First-principles data

* bare α-Al2O3(0001), surface Al atom (bonded to 3 O, and to C of the adsorbate; 0.5 Å above the adsorbate-free surface's top heavy atom; one of 2 alike) beside reacted InMe3 (split into CH3In (on O) and 2 × CH3 (on Al)), coverage 0.73 per nm²: PBEsol ΔSCF on r²SCAN+rVV10 geometries (remark: its lab check passed, but had no case like this; other products may be lower) XPS chemical shift of Al 2p3/2 from the substrate component -0.80 eV
* gallium nitride in P6_3mc, hexagonal, ordered alloy with Al substituting for 1 of 4 Ga atoms, wurtzite, charge-neutral Ga3AlN4 cell, space group P3m1, Al occupying entire (0001) planes, (10-10)[-12-10] shear with all other stress components relaxed: DFT (r2SCAN) relative volume change at 1.4% shear strain 0.0 %, relative volume change at 3.5% shear strain 0.0 %, relative volume change at 7% shear strain -0.1 %, relative volume change at 10.5% shear strain -0.3 %, relative volume change at 14% shear strain -0.5 %, relative volume change at 17.5% shear strain -0.9 %
* unsupported 6-cation-layer (100) slab cleaved from ferroelectric o-HfO2 (Pca21), La-doped in the outermost cation plane, 2 Hf replaced and 1 O removed per 1×2 cell of 51 Å², no adsorbates, polar axis c: r²SCAN on r²SCAN+rVV10 geometries (remark: the same calculation in r2SCAN+rVV10 missed its lab check; the doped film is only metastable; the doped film is only metastable with the dopants in the middle) relative energy of La at this site vs. the film center (negative if more stable here) -1.469 eV per La
* a-InGaZnO4 at a low density of 5.53 g/cm³, Zn atom (neighbours O at 1.88, 1.91 and 2.00 Å; nearest metal Zn at 3.10 Å; 2.26 Å from the defect) at an O vacancy (charge +2; the missing O was bonded to 1 Ga and 2 Zn; nearest metals Zn at 2.3 Å, Ga at 2.3 Å, Ga at 3.0 Å, Zn at 3.2 Å and Ga at 3.8 Å): HSE06 ΔSCF on r²SCAN geometries (remark: not checked against measurements; a learned potential made the glass; includes a lasting rearrangement of the glass; without the cell's charged background, about 0.2 eV higher per unit of positive charge) ΔBE(Zn 2p) relative to the Zn mean in the defect-free film 1.08 eV
* initially bare W(110), then modified (added Cl: 10.6 per nm²), recoil ejection of Cl from the surface, kick along the outward normal to the Cl atom, which has 1 Cl-W bond to the surface and is outermost, 0.85 nm² cell at 0 K, one trajectory after a recoil of 3.765 eV: r²SCAN molecular dynamics (remark: the fragment may still share charge with the slab where its flight was stopped) sphere-integrated magnetic moment on the Cl after 13.37 fs 0.00 μB, sphere-integrated magnetic moment on the Cl after 25.01 fs 0.00 μB, sphere-integrated magnetic moment on the Cl after 41.28 fs 0.00 μB, sphere-integrated magnetic moment on the Cl after 57.19 fs 0.00 μB, sphere-integrated magnetic moment on the Cl after 79.39 fs 0.00 μB, sphere-integrated magnetic moment on the Cl after 104.7 fs 0.36 μB
* amorphous In-Ga-Zn-O (In:Ga:Zn = 2:1:1), O atom (bonded to 2 In and 1 Ga at 1.87 to 2.25 Å), undefected host, quenched structure no. 4: LAK on r²SCAN geometries (remark: such values missed their lab check; a learned potential made the glass) C_Q(¹⁷O) 4.38 MHz
* gas-phase negative ion formation via e⁻ + NiOCl → NiO⁻ + Cl: CCSD(T)//ωB97X-D3(BJ) (remark: not checked against measurements; some of this molecule's thresholds have a large triples correction; a ground state's spin is unsure) thermodynamic threshold energy at 0 K 2.12 eV
* O* on Si-terminated C54-TiSi2(111) (Si precoverage 13.2 nm⁻²), periodic surface cell of 1.36 square nanometres: rev-vdW-DF2 (remark: this method missed its lab check on clean surfaces; the search may have missed a lower arrangement of the layer) formation energy w.r.t. H2O(g) + H2(g) -0.92 eV, adsorption energy penalty vs. the clean surface (positive = weaker binding) 0.19 eV